DFT results

Calculations on neutral Cu in an interstitial position (Cu_i) in rhombohedral MnIn2SnO6 (space group R-3, #148) (cell size N_atoms = 30) with vdW-DF (remark: not the ground state) yield a density of states within about 0.4 eV of the Fermi level of 0.065 states/eV per atom, a spin polarisation near the Fermi level of -25.78 %, a net spin moment of the cell of 14.92 μB and a largest spin moment on one atom of 4.475 μB.